Calculated properties

r2SCAN meta-GGA predicts that a neutral Nb-on-Ti antisite (site 1 of 4) in HfTi4NbN6 (P4mm) (48-atom cell, from the pure elements) has an E_form of 1.41 eV. DFT (PBEsol) predicts that Cd2Hg2ZnS5 (I-4m2, no. 119) has an elastic-constant Debye temperature TD of 208.6 K. DFT-LDA gives neutral interstitial O in Dion–Jacobson CsBiNb2O7 (44-atom cell, μi = μi(pure element)) (remark: doubtful: it includes the strain energy of another functional's geometry) an E_form of -0.08 eV. HSE06 hybrid DFT gives LaCo2Ga5(010) surface (Immm, no. 71) (d_slab = 17.1 Å) a near-Fermi-level density of states (DOS, window half-width ≈ 0.2 eV) of 0.361 states/eV per atom. r2SCAN meta-GGA predicts that Sb substituting for Te in a sheet of Ti2TeSe6 (1 in 5) has a substitution energy of -0.64 eV. DFT (PBEsol) predicts that neutral H in an interstitial position in Cd6HgTe7 (P1, no. 1) (28-atom cell, μi = μi(pure element)) has an E_form of 1.42 eV. r2SCAN meta-GGA predicts that Ti2Nb3N5(010) surface (C2/m, no. 12) (d_slab = 4.3 Å) has a surface energy γ of 1.35 J m-2. HISS predicts that Hf2TiIrO8(010) surface (Cmm2, no. 35) (d_slab = 10.1 Å) (remark: doubtful: it includes the strain energy of another functional's geometry) has a surface energy γ of 1.24 J m-2. r2SCAN meta-GGA predicts that neutral B in an interstitial position in Hf4NO (P-1, no. 2) (calculated in a cell of 36 atoms) has a near-Fermi-level density of states (DOS, window half-width ≈ 0.4 eV) of 0.409 states/eV per atom. vdW-DF2 predicts that an Au substitutional on In in Cu3Au-type Pt3In (1 of 8 replaced) has a substitution energy of 1.51 eV. HSE06 hybrid DFT gives a neutral Zr antisite on the Sb site (5-fold site) in ZrInSb2 (Amm2, no. 38) (calculated in a cell of 24 atoms) a near-Fermi-level density of states (DOS, window half-width ≈ 0.4 eV) of 0.358 states/eV per atom. r²SCAN+D4 gives a neutral missing Ga atom in GaAlBN3 (P2_1, no. 4) (36-atom cell, μi = μi(pure element)) (remark: doubtful: the cell isn't fully relaxed) an E_form of 6.34 eV.